{"compound": "low-density a-InGaZnO4 (ρ = 5.24 g/cm³)", "system": "In atom (bonded to 5 O at 2.08 to 2.16 Å), melt-quench model no. 4, without defects", "method": "HSE06 on r2SCAN geometries", "remark": "such values missed their lab check, which had only other elements; a learned potential made the glass", "¹¹⁵In nuclear quadrupole coupling constant (C_Q) [MHz]": 120}